hydrogen-free silicon oxycarbide glass with 9 atomic percent carbon (simulated as Si42C10O64), reaction Si-O + CH3OH → Si-OCH3 + H-O of one molecule with one Si-O bond, for one representative 1.63 Å Si–O bond, attacked Si coordinated by 4 O, leaving O by 2 Si, Si–O–Si angle 134° by PBE0-D3(BJ) on r2SCAN+rVV10 geometries (remark: barely checked against measurements; the glass is a bond-switching model; probably about 0.2 eV too low, to judge by coupled cluster on molecules) => E(TS) − E(free molecule) − E(empty glass) 1.43 eV, activation energy relative to the molecule's lowest-energy state next to the bond 2.02 eV
amorphous Si2N2O terminated with 1.7 NH2, 3.4 OH and 3.4 NH groups per nm², etch step (*NH)2(*O)Si(OH) + HF(g) + NH3(g) → (*NH)2(*O)SiF + H2O(g) + NH3(g) (HF replacing OH, with NH3 as the proton's relay), cleavage of the 1.62 Å bond of the Si initially coordinated by O at 1.62 and 1.66 Å and N at 1.70 and 1.73 Å, cell area 1.18 nm² by RPBE//r2SCAN+rVV10 (remark: r2SCAN+rVV10 missed its lab check on barriers; a higher saddle may lie on the way; its edge-sharing tetrahedra may be unusually reactive; one patch of a glass that a learned potential made; one site of one small amorphous model; the saddle covers only a later part of the step; the surface is metastable, as it has a lower form) => energy of the transition state with respect to the infinitely separated reactants 0.46 eV
Ta2O5 with an amorphous structure, reaction Ta-O + H2S → Ta-SH + H-O of one molecule with one Ta-O bond, arithmetic mean across 2 typical bonds by r2SCAN+rVV10 (remark: barely checked against measurements; a learned potential made the glass; probably about 0.2 eV too low, to judge by coupled cluster on molecules; the search is unsure in glasses with a metal; many such bonds gave no path; the molecule may have easier ways to react; at some sites the attacked bond doesn't fully break) => E(TS) − E(free molecule) − E(empty glass) 2.35 eV
borosilicate glass with four B to 15 Si (modelled as Si30B8O72), reaction B-O + H2 → B-H + H-O of one molecule with one B-O bond, lowest found in a search over such bonds by r2SCAN+rVV10 (remark: barely checked against measurements; the glass is a bond-switching model; probably about 0.2 eV too low, to judge by coupled cluster on molecules) => E(TS) − E(free molecule) − E(empty glass) 1.79 eV
amorphous HfSiO4, reaction Si-O + H2S → Si-SH + H-O of one molecule with one Si-O bond, mean over 2 typical bonds by r2SCAN+rVV10 (remark: barely checked against measurements; a learned potential made the glass; probably about 0.2 eV too low, to judge by coupled cluster on molecules; the search is unsure in glasses with a metal; the molecule may have easier ways to react; at some sites a higher saddle may lie on the way) => E(TS) − E(free molecule) − E(empty glass) 2.25 eV, activation energy relative to the molecule's lowest-energy state next to the bond 2.24 eV
fluorinated hexagonal wurtzite (P6_3mc) ZnO(10-10) with 11.9 F/nm², ligand transfer F* + CH3COCl → Cl* + CH3COF, which hands Cl to a top Zn atom (originally bonded to 4 F and 1 O), in-plane supercell area: 1.34 nm2 by HSE06-D3(BJ)//r2SCAN+rVV10 (remark: r2SCAN+rVV10 missed its lab check on barriers; a higher saddle may lie on the way; the barrier may be largely the molecule's release from another site; the surface is metastable, as it has a lower form) => E_TS − E_separated reactants -0.21 eV, reverse activation barrier relative to the adsorbed products 0.86 eV
silicon-rich amorphous SiN:H containing 13 at.% hydrogen (modeled as Si52N56H16), reaction Si-H + HCl → Si-Cl + H2 of one molecule with one Si-H bond, arithmetic mean across 3 typical bonds by r2SCAN+rVV10 (remark: barely checked against measurements; the glass is a bond-switching model; probably about 0.2 eV too low, to judge by coupled cluster on molecules; many such bonds gave no path; at some sites a higher saddle may lie on the way) => E(TS) − E(free molecule) − E(empty glass) 1.37 eV, activation energy relative to the molecule's lowest-energy state next to the bond 1.40 eV
TiSi2O6 with an amorphous structure, reaction Si-O + NH3 → Si-NH2 + H-O of one molecule with one Si-O bond, attack on Si with 4 O ligands, at one bond of length 1.64 Å selected for a low TS, leaving O attached to 1 Si and 1 Ti at 140° relative to the bond by rev-vdW-DF2 on r2SCAN+rVV10 geometries (remark: barely checked against measurements; a learned potential made the glass; probably about 0.2 eV too low, to judge by coupled cluster on molecules; the search is unsure in glasses with a metal) => E(TS) − E(free molecule) − E(empty glass) -0.13 eV
otherwise H-covered (0001) surface of 4H-SiC, reaction PH3(g) → PH2* + H* (dissociative adsorption) at two neighbouring top atoms (bare Si and bare Si), 0.98 nm² simulation cell by HSE06-D3(BJ)//r2SCAN+rVV10 (remark: r2SCAN+rVV10 missed its lab check on barriers; a spin crossing wasn't calculated; its electronic state is in doubt) => E_TS − E(separated reactants) -1.23 eV
amorphous GeS2, reaction Ge-S + NH3 → Ge-NH2 + H-S of one molecule with one Ge-S bond, at one 2.21 Å bond picked as typical, with the attacked Ge bonded to 4 S, and the leaving S to 2 Ge at an angle of 99° to the bond by r2SCAN on r2SCAN+rVV10 geometries (remark: barely checked against measurements; a learned potential made the glass; probably about 0.2 eV too low, to judge by coupled cluster on molecules) => E(TS) − E(free molecule) − E(empty glass) 1.23 eV, activation energy relative to the molecule's lowest-energy state next to the bond 1.70 eV
La2Si2O7 with an amorphous structure, reaction Si-O + HF → Si-F + H-O of one molecule with one Si-O bond, for cleavage of one typical 1.61 Å bond between the Si under attack (bound to 4 O) and the departing O (bound to 1 Si and 3 La, at 94°, 96° and 145° to that bond) by PBE0-D3(BJ) on r2SCAN+rVV10 geometries (remark: barely checked against measurements; a learned potential made the glass; other bonds change too; probably about 0.2 eV too low, to judge by coupled cluster on molecules; the search is unsure in glasses with a metal; the attacked bond doesn't fully break) => E(TS) − E(free molecule) − E(empty glass) 0.78 eV
SiO2(101) (α-cristobalite, 4.9 single silanols/nm²), reaction Mg-O-H* + AlMe3 → Mg-O-AlMe2* + CH4 (next cycle's ligand exchange; following O-H* + MgCp2 → O-Mg(C5H5)* + CpH and then O-Mg(C5H5)* + H2O → O-Mg(OH)* + CpH; the grafted Mg is bonded to two O and one OH of the surface), computational cell spanning 1.63 nm^2 by r2SCAN+rVV10 (remark: this method missed its lab check on barriers; the reference surface relaxed to a lower form; the starting fragment isn't quite the equation's; the surface rearranged as it relaxed) => barrier height measured from the separated reactants -0.44 eV, activation barrier for the reverse reaction, starting from the adsorbed products 1.20 eV
amorphous SiCN:H with a hydrogen content of 21 at.% (simulation cell Si46N32C26H28), reaction Si-N + H2 → Si-H + H-N of one molecule with one Si-N bond, single bond of length 1.94 Å chosen for a low saddle-point energy, nearest neighbours 2 N and 2 C for the attacked Si and 3 Si for the leaving N, angles to the bond at the latter 103° and 144° by rev-vdW-DF2 on r2SCAN+rVV10 geometries (remark: barely checked against measurements; the glass is a bond-switching model; this glass's gap and easiest reactions may be those of defects; probably about 0.2 eV too low, to judge by coupled cluster on molecules) => E(TS) − E(free molecule) − E(empty glass) 1.30 eV, activation energy relative to the molecule's lowest-energy state next to the bond 0.87 eV
Zn2SiO4 with an amorphous structure, reaction Si-O + NH3 → Si-NH2 + H-O of one molecule with one Si-O bond, attack on Si with 4 O ligands, at one bond of length 1.6 Å selected for a low TS, leaving O attached to 1 Si and 1 Zn at 109° relative to the bond by rev-vdW-DF2 on r2SCAN+rVV10 geometries (remark: barely checked against measurements; a learned potential made the glass; other bonds change too; probably about 0.2 eV too low, to judge by coupled cluster on molecules; the search is unsure in glasses with a metal; leaves out any barrier to the bond's final parting; includes a lasting rearrangement of the glass) => E(TS) − E(free molecule) − E(empty glass) 0.46 eV
Hf2Si2O5N2 with an amorphous structure, reaction Hf-O + H2 → Hf-H + H-O of one molecule with one Hf-O bond, arithmetic mean across 3 typical bonds by rev-vdW-DF2 on r2SCAN+rVV10 geometries (remark: barely checked against measurements; a learned potential made the glass; probably about 0.2 eV too low, to judge by coupled cluster on molecules; the search is unsure in glasses with a metal; at some sites the attacked bond doesn't fully break) => E(TS) − E(free molecule) − E(empty glass) 2.06 eV
fluorosilicate glass (SiOF) with 7% F (modelled as Si36F8O68), reaction Si-O + H2S → Si-SH + H-O of one molecule with one Si-O bond, at one 1.61 Å bond picked as typical, with the attacked Si bonded to 4 O, and the leaving O to 2 Si at an angle of 168° to the bond by rev-vdW-DF2 on r2SCAN+rVV10 geometries (remark: barely checked against measurements; the glass is a bond-switching model; probably about 0.2 eV too low, to judge by coupled cluster on molecules) => E(TS) − E(free molecule) − E(empty glass) 2.06 eV, activation energy relative to the molecule's lowest-energy state next to the bond 1.81 eV
amorphous carbon hydrogenated to 36 at.% H (model composition C96H54), reaction C=C + HBr → C(Br)-CH of one molecule with one C=C bond, at one 1.34 Å bond picked as typical, with the attacked C bonded to 1 H and 2 C, and the double bond's other C to 3 C at angles of 114° and 123° to the bond by r2SCAN on r2SCAN+rVV10 geometries (remark: barely checked against measurements; the glass is a bond-switching model; probably about 0.2 eV too low, to judge by coupled cluster on molecules; the highest of 2 saddles) => E(TS) − E(free molecule) − E(empty glass) 1.99 eV
Si(111) with a full layer of H, one on each top Si atom, etch step (*Si)GeBr3 + Br(g) → *Si• + GeBr4(g) (Br• breaking the last Ge-Si back bond, from the Ge side), in-plane supercell area: 1.15 nm2 by RPBE//r2SCAN+rVV10 (remark: r2SCAN+rVV10 missed its lab check on barriers; a barrierless path may exist; semilocal DFT tends to lower or remove radicals' barriers; without the halogen atom's spin-orbit coupling) => E_TS − E_separated reactants 0.41 eV
TiO2 with an amorphous structure, reaction Ti-O + CH3OH → Ti-OCH3 + H-O of one molecule with one Ti-O bond, attack at the Ti of one TiO6 unit, 1.97 Å bond taken as typical, leaving O shared by 3 Ti at 102° and 145° to this bond by PBE0-D3(BJ) on r2SCAN+rVV10 geometries (remark: barely checked against measurements; a learned potential made the glass; other bonds change too; probably about 0.2 eV too low, to judge by coupled cluster on molecules; the search is unsure in glasses with a metal; the attacked bond doesn't fully break) => E(TS) − E(free molecule) − E(empty glass) 3.15 eV
Ge(111) with a full layer of H, one on each top Ge atom, etch step (*Ge)GeBr3 + Br(g) → *Ge• + GeBr4(g) (Br• breaking the last Ge-Ge back bond; once the site has reacted with 2 HBr), in-plane supercell area: 1.25 nm2 by r2SCAN+rVV10 (remark: this method missed its lab check on barriers; a barrierless path may exist; its electronic state is in doubt; semilocal DFT tends to lower or remove radicals' barriers; without the halogen atom's spin-orbit coupling) => E_TS − E_separated reactants 0.08 eV
La2Hf2O7 with an amorphous structure, reaction La-O + NH3 → La-NH2 + H-O of one molecule with one La-O bond, one site picked for a low TS, d(La–O) = 2.43 Å, CN(attacked La) = 5 O, CN(leaving O) = 1 Hf + 2 La, angles to the bond at O = 118°, 129° by rev-vdW-DF2 on r2SCAN+rVV10 geometries (remark: barely checked against measurements; a learned potential made the glass; other bonds change too; probably about 0.2 eV too low, to judge by coupled cluster on molecules; the search is unsure in glasses with a metal; the attacked bond doesn't fully break) => E(TS) − E(free molecule) − E(empty glass) 0.40 eV, activation energy relative to the molecule's lowest-energy state next to the bond 0.28 eV
hydroxylated β-Ga2O3(010), with 5.8 terminal OH and 5.8 bridging OH per nm², reaction O-GaEt2* + O3 → O-GaEt(CH2CH2-OOOH)* (oxidant's insertion; following O-H* + GaEt3 → O-GaEt2* + C2H6; the grafted Ga is bonded to one O and one OH of the surface), 1.37 nm² cell by r2SCAN+rVV10 (remark: not checked against measurements; a higher saddle may lie on the way; a lower path may exist; one determinant describes ozone poorly) => E_TS − E(separated reactants) -0.15 eV, barrier for the reverse reaction 2.06 eV
amorphous As2Se3, reaction As-As + HF → As-F + H-As of one molecule with one As-As bond, at one 2.46 Å bond picked as typical, with the attacked As bonded to 2 Se and 1 As, and the leaving As to 2 Se and 1 As at angles of 88° and 105° to the bond by PBE0-D3(BJ) on r2SCAN+rVV10 geometries (remark: barely checked against measurements; a learned potential made the glass; probably about 0.2 eV too low, to judge by coupled cluster on molecules; the highest of 2 saddles) => E(TS) − E(free molecule) − E(empty glass) 1.67 eV, activation energy relative to the molecule's lowest-energy state next to the bond 2.07 eV
Si4O5N2 with an amorphous structure, reaction Si-N + HBr → Si-Br + H-N of one molecule with one Si-N bond, one representative 1.73 Å bond, attacked Si coordinated by 2 O and 2 N, leaving N by 3 Si at 107° and 129° to that bond by PBE0-D3(BJ) on r2SCAN+rVV10 geometries (remark: barely checked against measurements; a learned potential made the glass; probably about 0.2 eV too low, to judge by coupled cluster on molecules; the highest of 2 saddles; the attacked bond doesn't fully break) => E(TS) − E(free molecule) − E(empty glass) 1.49 eV, activation energy relative to the molecule's lowest-energy state next to the bond 1.95 eV
bare Pt(111), reaction Pt(MeCp)Me3 → C9H15Pt* + H* (dissociative adsorption), 1.07 nm² cell by r2SCAN+rVV10 (remark: this method missed its lab check on barriers; its electronic state is in doubt) => E_TS − E(separated reactants) -0.76 eV, barrier for the reverse reaction 1.07 eV
SiOCN (amorphous, 11 at% H, model formula Si40O40N18C10H14), reaction Si-C + HCl → Si-Cl + H-C of one molecule with one Si-C bond, at one 1.98 Å bond picked for a low product, with the attacked Si bonded to 2 O, 1 N and 1 C, and the leaving C to 2 H and 2 Si at angles of 97°, 109° and 140° to the bond by r2SCAN+rVV10 (remark: barely checked against measurements; the glass is a bond-switching model; other bonds change too; probably about 0.2 eV too low, to judge by coupled cluster on molecules) => E(TS) − E(free molecule) − E(empty glass) 1.26 eV, activation energy relative to the molecule's lowest-energy state next to the bond 1.83 eV
HfAl2O5 with an amorphous structure, reaction Al-O + H2 → Al-H + H-O of one molecule with one Al-O bond, arithmetic mean across 3 typical bonds by r2SCAN+rVV10 (remark: barely checked against measurements; a learned potential made the glass; probably about 0.2 eV too low, to judge by coupled cluster on molecules; the search is unsure in glasses with a metal; many such bonds gave no path; at some sites the attacked bond doesn't fully break) => E(TS) − E(free molecule) − E(empty glass) 2.60 eV
hydrogenated amorphous silicon carbide (SiC:H) with 42% H (modelled as Si40C44H60), reaction Si-H + H2S → Si-SH + H2 of one molecule with one Si-H bond, at one 1.49 Å bond picked for a low product, with the attacked Si bonded to 1 H and 3 C, and the leaving H to 1 Si by PBE0-D3(BJ) on r2SCAN+rVV10 geometries (remark: barely checked against measurements; the glass is a bond-switching model; probably about 0.2 eV too low, to judge by coupled cluster on molecules) => E(TS) − E(free molecule) − E(empty glass) 1.88 eV, activation energy relative to the molecule's lowest-energy state next to the bond 1.46 eV
organosilicate glass (SiCOH) with one methyl group to each Si (modelled as Si22C22O33H66), reaction Si-CH3 + CH3OH → Si-OCH3 + CH4 of one molecule with one Si-CH3 bond, at one 1.85 Å bond picked for a low transition state, with the attacked Si bonded to 2 O and 2 C, and the leaving C to 3 H and 1 Si at angles of 111°, 111° and 112° to the bond by r2SCAN on r2SCAN+rVV10 geometries (remark: barely checked against measurements; the glass is a bond-switching model; probably about 0.2 eV too low, to judge by coupled cluster on molecules) => E(TS) − E(free molecule) − E(empty glass) 1.77 eV, activation energy relative to the molecule's lowest-energy state next to the bond 1.82 eV
GeSe2 with an amorphous structure, reaction Ge-Se + H2S → Ge-SH + H-Se of one molecule with one Ge-Se bond, for one 2.4 Å Ge–Se bond chosen for its low-energy transition state, attacked Ge coordinated by 4 Se, leaving Se by 2 Ge, Ge–Se–Ge angle 81° by rev-vdW-DF2 on r2SCAN+rVV10 geometries (remark: barely checked against measurements; a learned potential made the glass; probably about 0.2 eV too low, to judge by coupled cluster on molecules) => E(TS) − E(free molecule) − E(empty glass) 0.51 eV, activation energy relative to the molecule's lowest-energy state next to the bond 0.97 eV
B- and P-doped silica glass with B:P:Si = 3:2:14 (simulated as Si28B6P4O75), reaction B-O + CH3OH → B-OCH3 + H-O of one molecule with one B-O bond, minimum encountered when sampling such bonds by rev-vdW-DF2 on r2SCAN+rVV10 geometries (remark: barely checked against measurements; the glass is a bond-switching model; probably about 0.2 eV too low, to judge by coupled cluster on molecules) => E(TS) − E(free molecule) − E(empty glass) 0.31 eV
GaN(0001):OH/H2O (3:1 over the surface Ga atoms), reaction O-H* + Si2Cl6 → O-Si(SiCl3)Cl2* + HCl (first ligand exchange; SiCl3 = trichlorosilyl), 1.05 nm² simulation cell by r2SCAN+rVV10 (remark: this method missed its lab check on barriers; the polar slab has an unscreened field) => E_TS − E(separated reactants) 0.05 eV, overall barrier height, largest energy difference between any state and a later, higher one, counting desorption 0.82 eV